Calculated properties

r2SCAN+rVV10 with HSE06 band edges predicts that Fm-3m GeTe(110) deposited on F-43m BN(110) has a valence band offset E_v(GeTe) − E_v(BN) of 3.46 eV and a conduction band offset E_c(GeTe) − E_c(BN) of -2.05 eV.
r2SCAN meta-GGA predicts that ZrB2 deposited on BP(001) has an energy per unit interface area of 2.69 J m-2.